Calculated properties

[DFT-r2SCAN] (101) AlGa2Nb surface (I4/mmm): work function Φ = 4.35 eV
[DFT-HSE06] CuCs3Si4 (P-4m2): net magnetic moment μ = 0.00 μB per atom
[DFT-r2SCAN] Al2Pt3Ti2Ge2 (P3m1): volume per atom = 17.5 Å³ per atom
[r²SCAN+rVV10] SrTl4Te3 (I4/mcm): formation enthalpy = -0.76 eV/atom
[DFT-r2SCAN] SnMg3N (Pm-3m), hydrogen in an interstitial position (H_i): binding energy for single-H insertion = -0.36 eV, change in cell volume induced by one extra hydrogen atom = 9.1 Å^3, Δμ_tot of the cell upon incorporation of a single H atom = 0.00 μ_B
[r²SCAN+rVV10] K6MgTa2P6O24 (P-3): volume per atom = 15.1 Å³ per atom
[DFT-r2SCAN] BePt3 (Pm-3m): formation enthalpy = -0.27 eV/atom
[DFT-r2SCAN] SmPtSb (F-43m), (100) surface (remark: may be polar): surface formation energy = 1.19 J/m²